Simulation summary

At the DFT (r2SCAN) level, K3Na2TlF9 [P-3m1] shows a first-neighbor distance r(Tl–F) of 2.14 angstrom, a first-neighbor distance r(Na–F) of 2.16 angstrom and a first-neighbor distance r(K–F) of 2.86 angstrom. At the DFT (r2SCAN) level, In2ScZn [P4/mmm] shows a first-neighbor distance r(Sc–In) of 3.05 angstrom and a first-neighbor distance r(Zn–In) of 3.05 angstrom. At the DFT (r2SCAN) level, silver tetrafluoroborate [Cmcm] shows a first-neighbor distance r(B–F) of 1.40 angstrom and a first-neighbor distance r(Ag–F) of 2.49 angstrom. At the DFT (r2SCAN) level, beta-cadmium metaphosphate shows a first-neighbor distance r(P–O) of 1.48 angstrom and a first-neighbor distance r(Cd–O) of 2.19 angstrom.